Q: What does GGA-PBEsol give for LiCuTa2O6 (R-3) (m/n superlattice, m = 2, n = 2)?
A: The electron effective mass is 0.61 mₑ.

Q: What does GGA-PBE give for Ru2IrCo (I4/mmm)?
A: The DOS near EF (about ±0.4 eV) is 1.291 states/eV per atom.